{"compound": "Sr3Zn2As2Se2", "space_group": "R-3m", "method": "hybrid DFT (HSE06)", "calculated min. direct gap [eV]": 1.28, "calculated band gap including spin-orbit coupling [eV]": 1.17}